First-principles data

formula & space group & system & method & density of states within about 0.4 eV of the Fermi level [states/eV per atom] & spin polarisation near the Fermi level [%] & net spin moment of the cell [μB] & largest spin moment on one atom [μB] \\
\hline
Co₂B & I4/mcm & Ge atom occupying a Co lattice site, 1-in-16 replacement & r²SCAN & 0.612 & -56.20 & 17.34 & 1.563 \\